{"compound": "Si", "space_group": "Fd-3m", "system": "He interstitial at the perfect 60° dislocation, Burgers vector 1/2⟨110⟩, line along ⟨110⟩, glide plane (111), core structure: glide set, with a 5/7 ring and its core atoms paired along the line, one defect per 15.4 Å of line", "method": "HSE06 on r²SCAN geometries", "remark": "the same calculation in r2SCAN missed its lab check", "Eb to the dislocation (q = 0, Eb > 0 attractive) [eV]": 0.76}